Calculated properties

[r²SCAN energies of spin-polarised determinants] +1 charge state of ClV with tin atoms in one side and one back position in 3C-SiC strained by (0, +2, −2)%: zero-spin state above the triplet = 0.087 eV
[r²SCAN energies of spin-polarised determinants] neutral VV center in 3C-SiC with two back Sn atoms: zero-spin state above the triplet = 0.18 eV
[r²SCAN energies of spin-polarised determinants] NV⁻ in diamond with back Ge at (−0.4, 0, −0.4)% strain: zero-spin state above the triplet = 0.21 eV